Computed values

Crystal, Symmetry, Functional, Result
monoclinic C4H10CoKN2O7, P2/c, r²SCAN+U+rVV10, elastic constant (C11) 25.9 GPa; elastic constant (C12) 18.0 GPa; elastic constant (C13) 21.5 GPa; elastic constant (C22) 30.0 GPa; elastic constant (C23) 15.1 GPa; elastic constant (C33) 46.2 GPa
CaY8, I4/mmm, r²SCAN, nearest neighbours (Y–Y) 3.51 Å; nearest neighbours (Ca–Y) 3.72 Å